{"formula": "Nb6IrSi(312) surface", "sg": "Pm-3, No. 200", "xc": "r2SCAN meta-GGA", "E_surf [J/m²]": 2.49}
{"formula": "BeB2S4", "sg": "Pc", "case": "(210) surface", "xc": "r2SCAN meta-GGA", "E_surf [J/m²]": 0.54}
{"formula": "Li3AgNb4O12(211) surface", "sg": "Im-3, No. 204", "xc": "r2SCAN meta-GGA", "remark": "perhaps lowered by a distortion", "E_surf [J/m²]": 1.04}
{"formula": "Na2SnGeI3Br3(11-26) surface", "sg": "R3, No. 146", "xc": "r2SCAN+rVV10", "E_surf [J/m²]": 0.19}